trigonal Ga1 In1 P2 in #156
functional: DFT-PBEsol
volume: 23 Å³ per atom